Hf3Ge3N4O6 [Amm2] by HSE06 (remark: doubtful: it includes the strain energy of another functional's geometry) => Hf<sub>3</sub>N<sub>2</sub>O<sub>3</sub>–Ge<sub>3</sub>N<sub>2</sub>O<sub>3</sub> mixing energy (Cmcm endmembers as reference) 110.5 meV per atom